First-principles data

formula; space group; system; method; remark; result
LiScSe2; P-6m2, no. 187; -; GGA-PBEsol; doubtful; mean electron effective mass 1.13 m_e
InLi2Sb; P4/mmm, no. 123; -; revPBE; -; density of states within about 0.4 eV of the Fermi level 0.297 states/eV per atom
PtSSe; -; sheet, two layers, turned 180°, S over Pt; r²SCAN; doubtful; electron affinity 4.22 eV
CoCu2Ni2Rh; P3m1, no. 156; 1 + 1 superlattice; GGA-PBEsol; -; net magnetic moment 0.53 μB/atom